DFT results

An O atom (bonded to 2 In and 1 Zn at 1.86 to 2.10 Å) in amorphous InGaZnO4 generated with a cooling rate of 270 K/ps (defect-free, quenched sample 8) was studied in HSE06 on r2SCAN geometries (remark: such values missed their lab check; a learned potential made the glass), where its C_Q(¹⁷O) equals 4.07 MHz.